Simulation summary

PBE+U predicts that CrVO<sub>3</sub> [#155] (ε<sub>biax</sub> = +2% in the (0001) plane) has a total magnetic moment per atom of 0.00 μB per atom. DFT (PBE) predicts that Mn2FeO3 [P-3m1] has a formation energy per atom of -1.12 eV per atom. GLLB-SC gives TiGeO<sub>4</sub> [#47] (ε_[100] = -1%, uniaxial) a direction-averaged hole mass m<sub>h</sub> (harmonic mean) of 2.071 m₀. DFT (r2SCAN) gives an atomically thin sheet of Zr<sub>4</sub>SSe<sub>7</sub> (+1.5% in-plane biaxial strain) a ΔE vs. the undeformed cell of 4.887 meV per atom and an average in-plane stress (tensile positive) of 1.216 N/m.